Calculated properties

Within HSE06, C on O's site with added H near the interface of amorphous Al2O3 on β-Ga2O3(-201) (3.4 Å into the β-Ga2O3 from interface 1) (remark: one site in one model; a metastable level; this method missed its lab check) is found to have a transition level above valence band of β-Ga2O3 (+2/+1) of 2.02 eV, a transition level above valence band of β-Ga2O3 (+1/0) of 2.97 eV and a transition level above valence band of β-Ga2O3 (0/-1) of 2.56 eV. Within r2SCAN, the P(Si)–La(Zr) center in ZrSiO₄ (space group No. 141) (charge -2, atom: Si with 4 O at 1.67 to 1.71 Å and 1 P at 2.30 Å, 2.3 Å from the defect) is found to have a Bader charge of Si (ground state) of 3.13 e and a change in the Bader charge of Si (from the perfect crystal) of -0.06 e. gaseous InF3(NCMe) (name: (acetonitrile)trifluoroindium) was studied in binary-encounter-Bethe (BEB) theory on G0W0 levels//ωB97X-D3(BJ) (remark: not checked against measurements), where its total electron-impact ionization cross section at 200 eV equals 12.1 Å², its total electron-impact ionization cross section at 500 eV equals 7.81 Å² and its total electron-impact ionization cross section at 1000 eV equals 4.94 Å². Within HSE06, the V(N)–Ca(Al) center in wurtzite AlN (space group No. 186) (charge -1, spin 1/2, about C1 symmetry, nucleus: N with 4 Al at 1.86 to 1.91 Å, 4.91 Å from the atom with the most spin) is found to have a net p spin on the atom (in its PAW sphere) of 0.028 electrons. Within RPBE on r2SCAN geometries, Bi solute in Mo₂C (space group No. 60) (rich limits set by the pure elements or spontaneous vacancies, ignoring other compounds) (remark: the same calculation in r2SCAN missed its lab check; this route is in doubt) is found to have an equilibrium activation energy of diffusion by Mo vacancies, from its most stable site (Mo-rich) of 4.44 eV and an equilibrium activation energy of diffusion by Mo vacancies, from its most stable site (C-rich) of 4.16 eV. Within PBEsol, interfacial diffusion of Al along the Ti-terminated Rh(111)–TiN(111) coincidence boundary (matched at 16:13 surface cells, rotated by 13.9°, TiN strained by -0.4% and -0.4%) (remark: the same calculation in r2SCAN missed its lab check; an idealized interface; metastable, as the host can rebuild around the defect) is found to have an activation energy including any defect formation (along [-101]) of 3.39 eV, an activation energy including any defect formation (along [1-21]) of 3.39 eV, an activation energy in the easiest direction minus the bulk's of -0.42 eV and an activation energy in the easiest direction minus the bulk's, plus the segregation energy of -0.45 eV. Within RPBE//rev-vdW-DF2, the reaction AlCpCl2* → AlCpCl* + Cl* on Al/Cu-terminated η2-CuAl(001) (axes b < c < a) is found to have an activation barrier from the adsorbed reactant of 0.10 eV and an energy of the transition state relative to the gas-phase reactant of -0.87 eV. defect complex of an oxygen vacancy and an added hydrogen atom near the a-HfO₂/a-InGaZnO₄ heterointerface (2.0 Å into the amorphous InGaZnO4 from interface 2) was studied in r2SCAN (remark: one site in one model; a nearby site is lower; a lower state of another sort isn't counted; a lower structure may be missing; the passivant doesn't stay bonded at the defect; includes a wider rearrangement of the stack; its depth differs with its charge; not checked against measurements), where its passivation reaction energy (negative if exothermic) exchanging atoms with H2 molecules (Fermi level at mid-gap of amorphous InGaZnO4) equals -1.45 eV. B on Be's site next to F on O's site in wurtzite BeO (space group P63mc) (charge 0, C1 symmetry, atom: the defect's F, with 3 Be as neighbours) was studied in r2SCAN, where its single-atom (Einstein) wavenumber (stiffest axis, with all other atoms held) equals 429 cm-1, its single-atom (Einstein) wavenumber (middle axis, with all other atoms held) equals 396 cm-1 and its single-atom (Einstein) wavenumber (softest axis, with all other atoms held) equals 368 cm-1. The reaction Zr* + THF(g) → Zr(THF)* at a top Zr atom (originally bonded to 6 F; already out on the surface, 6.4 Å from its lattice site) on fluorine-terminated m-ZrO₂(1̄11) with a F surface density of 18.0 nm⁻² (in a rebuilt form of the surface, 1.33 nm² cell) was studied in RPBE//r2SCAN+rVV10 (remark: not checked against measurements; includes a rearrangement of the surface; the surface has many rebuilt forms, and lower ones may exist; the surface is metastable, as it has a lower form), where its reaction energy of the ligand's uptake equals -0.04 eV. ClF₃(ads) on bare monoclinic-phase HfO₂(001) (coverage 0.95 per nm², reacted: split into FCl (on O) and 2 × F (on Hf), 2 Cl-F bonds opened) was studied in r2SCAN+rVV10 (remark: not checked against measurements; the surface is metastable, as it has a lower form), where its reactive adsorption energy from the gas (negative if exothermic) equals -5.56 eV. Within r2SCAN, an O atom (bonded to 2 Ga and 1 Zn; 3.94 Å from the defect) at an O vacancy (charge +2; the missing O was bonded to 2 Ga and 1 Zn; nearest metals Ga at 2.2 Å, Zn at 2.5 Å, Ga at 2.9 Å, Ga at 3.0 Å and Ga at 3.2 Å) in amorphous mixed oxide of indium, gallium and zinc in the atomic proportions 1:4:1 (remark: not checked against measurements; a learned potential made the glass; includes a lasting rearrangement of the glass; without the cell's charged background, about 0.2 eV higher per unit of positive charge; with the core hole its sign may differ) is found to have an initial-state O 1s binding-energy shift (relative to its element's mean in the defect-free film) of -0.44 eV and an initial-state O 1s binding-energy shift (relative to the same atom without the defect) of -0.14 eV. The reaction Si-H* + Al2Me6 → Si-Al2Me5* + CH4 (ligand exchange on a hydrogen-ended surface) on Si(100)-(2×1):H (one H per dimer atom) (1.18 nm² cell) was studied in transition-state theory on HSE06-D3(BJ)//r2SCAN+rVV10 with a ωB97M-V cluster correction (remark: not checked against measurements), where its log10 of the rate constant of crossing the barrier in s⁻¹ (from the adsorbed state, 100 °C) equals -12.4, its log10 of the rate constant of crossing the barrier in s⁻¹ (from the adsorbed state, 200 °C) equals -7.1, its log10 of the rate constant of crossing the barrier in s⁻¹ (from the adsorbed state, 300 °C) equals -3.6 and its log10 of the rate constant of crossing the barrier in s⁻¹ (from the adsorbed state, 400 °C) equals -1.2. Within harmonic transition-state theory on optB88-vdW//rev-vdW-DF2, the reaction Si3H8* → SiH3SiHSiH3* + H* on Si-terminated CoSi2(111) precovered with 3.6 CO per nm² (1.12 nm² cell) (remark: the same calculation in rev-vdW-DF2 missed its lab check on clean surfaces' barriers; any barrier to entering the layer is left out) is found to have a log10 of the reaction probability per collision from the gas (300 °C, if the layer doesn't block it) of -3.9. HF₂⁻-mediated Ga–O bond scission in the Ga₂O₃ model cluster Ga(OH)F(H₂O)-OGa(OH)₂(H₂O) in water (3 further explicit waters, etchant at 1 mol/L, a path on which the metal first binds the new group) was studied in r2SCAN-D4/SMD//B3LYP-D4 (remark: this method missed its lab check; includes the metal's uptake of water; the metal may hold too few waters; forms with a further bridge, which can be much lower, were left out), where its Gibbs energy of the reactant complex relative to the separated reactants (25 °C) equals -33.2 kJ/mol and its Gibbs energy of the first transition state relative to the separated reactants (Ga-F forms, 25 °C) equals -11.5 kJ/mol. A Ga atom (bonded to 5 O; 3.62 Å from the defect) (the higher in coupling of 2 such) at an O vacancy (charge 0; the missing O was bonded to 1 In and 2 Ga; nearest metals In at 1.3 Å, Ga at 1.8 Å, Ga at 2.4 Å, In at 3.3 Å and Zn at 3.5 Å) in amorphous In-Ga-Zn oxide (In:Ga:Zn = 2:3:1) was studied in r2SCAN (remark: such values missed their lab check; a learned potential made the glass; the sign means little, as η is near 1), where its quadrupole coupling C_Q of ⁷¹Ga equals -10.5 MHz and its field-gradient asymmetry η equals 0.90.